Simulation summary

Si(100)-(2×1):Cl with one Cl per dimer atom, reaction PCl3 → PCl2* + Cl* (opening one of the surface's Si-Si bonds), 1.18 nm² supercell, gas pressure 10 Pa
functional: transition-state theory on r2SCAN+rVV10
remark: this method missed its lab check on sticking probabilities; the product can fall back, so it assumes a further step that takes 1 s
log10 of the net rate per site in s⁻¹ at 150 °C, ignoring competing reactions: -27.2
log10 of the net rate per site in s⁻¹ at 250 °C, ignoring competing reactions: -24.5
log10 of the net rate per site in s⁻¹ at 350 °C, ignoring competing reactions: -22.7
log10 of the net rate per site in s⁻¹ at 450 °C, ignoring competing reactions: -21.4